Simulation summary

Zr₂CuB₂ in Cmmm / r²SCAN / reflectance (450 nm): 41 % / reflectance (550 nm): 39 % / reflectance (633 nm): 43 % / reflectance (650 nm): 43 %
V3Cr2Ga in P4/mmm / r²SCAN / reflectance (450 nm): 57 % / reflectance (550 nm): 56 % / reflectance (633 nm): 52 % / reflectance (650 nm): 52 %
Ca$_{3}$Au$_{9}$Sb$_{2}$ in Immm / r²SCAN / reflectance (450 nm): 57 % / reflectance (550 nm): 65 % / reflectance (633 nm): 65 % / reflectance (650 nm): 64 %
SmNiGe$_{3}$ in Cmmm / r²SCAN / reflectance (450 nm): 49 % / reflectance (550 nm): 53 % / reflectance (633 nm): 56 % / reflectance (650 nm): 56 %
Y5Si2Bi2 in Cmce / r2SCAN+rVV10 / reflectance (450 nm): 38 % / reflectance (550 nm): 44 % / reflectance (633 nm): 45 % / reflectance (650 nm): 45 %
Sc$_{6}$Ag$_{5}$Al in Cmmm / r²SCAN / reflectance (450 nm): 42 % / reflectance (550 nm): 40 % / reflectance (633 nm): 46 % / reflectance (650 nm): 47 %
VMo2B2 in P4/mbm / r²SCAN / reflectance (450 nm): 50 % / reflectance (550 nm): 57 % / reflectance (633 nm): 58 % / reflectance (650 nm): 58 %
BaSrAu in I4mm / r2SCAN+rVV10 / reflectance (450 nm): 40 % / reflectance (550 nm): 62 % / reflectance (633 nm): 64 % / reflectance (650 nm): 65 %
V6WCo in Pm-3 / r²SCAN / reflectance (450 nm): 63 % / reflectance (550 nm): 64 % / reflectance (633 nm): 67 % / reflectance (650 nm): 68 %
NiRh$_{7}$ in Fm$\bar{3}$m / r²SCAN / reflectance (450 nm): 77 % / reflectance (550 nm): 80 % / reflectance (633 nm): 82 % / reflectance (650 nm): 82 %
Y$_{2}$CuS$_{4}$ in P2$_{1}$/m / r²SCAN / reflectance (450 nm): 26 % / reflectance (550 nm): 24 % / reflectance (633 nm): 25 % / reflectance (650 nm): 27 %
HfTa2Si in Cmcm / r²SCAN / reflectance (450 nm): 51 % / reflectance (550 nm): 51 % / reflectance (633 nm): 54 % / reflectance (650 nm): 54 %